Calculations on orthorhombic Cs2Ni3Se4 (Fmmm) with r2SCAN+rVV10 yield a d_NN(Ni–Se) of 2.32 Å and a d_NN(Cs–Se) of 3.58 Å.
With r2SCAN, we obtain for Ga5P3Se3 (Pmm2) a d_NN(Ga–Se) of 2.34 Å and a d_NN(Ga–P) of 2.35 Å.
Calculations on rhombohedral RbPrSe2 (R-3m) with r2SCAN+rVV10 yield a d_NN(Pr–Se) of 3.00 Å and a d_NN(Rb–Se) of 3.44 Å.
With r2SCAN, we obtain for Ba2NdCu3O6 (P4/mmm) a d_NN(Cu–O) of 1.80 Å, a d_NN(Nd–O) of 2.48 Å and a d_NN(Ba–O) of 2.79 Å.
With r2SCAN, we obtain for HgP2 (Pna21) a shortest P–P distance of 2.18 Å and a d_NN(Hg–P) of 2.51 Å.
With r2SCAN, we obtain for tetragonal K4CuV5O15Cl (P4) a d_NN(V–O) of 1.58 Å, a d_NN(Cu–O) of 1.94 Å, a d_NN(Cu–Cl) of 2.54 Å and a d_NN(K–O) of 2.82 Å.
Calculations on K2Ti4O9 (C2/m) with r2SCAN yield a d_NN(Ti–O) of 1.71 Å and a d_NN(K–O) of 2.68 Å.
Calculations on InCrSbO6 (P42nm) with r2SCAN+U yield a d_NN(Cr–O) of 1.91 Å, a d_NN(Sb–O) of 1.97 Å and a d_NN(In–O) of 2.10 Å.